Cu4YSi2 in I4/mmm by PET-OMat-S (machine-learned potential) -> lowest optical-branch frequency at the BZ center (negative for an imaginary mode) 24.45 1/cm
Ir2NiTa in I-4m2 by MACE-MPA-0 (machine-learned potential) -> c44 175.0 GPa, Poisson's ratio (Hill) 0.302, polycrystalline longitudinal sound velocity 5.218 km/s, isotropic aggregate VS 2.776 km/s, Debye temperature from elastic wave velocities 380.1 K
SnCdPb2Te4 in R3m by OFR2 -> ΔHf -0.39 eV/atom
PdLiKF6 in P312 by mBEEF (remark: doubtful) -> me* 8.92 m_0
Sr2OTe in P4/nmm by GW (G0W0 from HSE06) -> calculated minimum direct band gap 3.497 eV
RbK2NaI4 in P2/m by LDA -> directionally averaged hole effective mass (harmonic mean) 0.813 m_0
iridium triantimonide (IrSb3) in Im-3, -2.4% biaxial strain in the (111) plane, other dimensions held by r2SCAN -> average distance from each atom to its closest neighbor 2.591 Å, minimum first-shell coordination distance d_min of Ir 2.591 Å, first-shell Ir bond distance (max.) 2.607 Å
WCuAl in Imma, on the lattice of TaCuAl by HSE06 -> electronic DOS in a window of about ±0.2 eV centered on the Fermi energy 0.240 states/eV per atom